A surface Ru atom (bonded to O and 9 Ru, and to Cl of the adsorbate; 1.1 Å below the adsorbate-free surface's top heavy atom; one of 2 alike) beside intact adsorbed BCl3 on Ru(0001)-(2×2) with 0.25 ML of O in hcp sites (coverage 0.99 per nm²) was studied in PBEsol ΔSCF on r2SCAN+rVV10 geometries (remark: its lab check passed, but had no case like this; at best metastable, as a reacted form is lower), where its core-level Ru 3d5/2 binding energy (from the Fermi level, calibrated to one measured line) equals 280.11 eV and its core-level Ru 3d5/2 binding-energy shift (relative to the substrate's own line) equals 0.12 eV.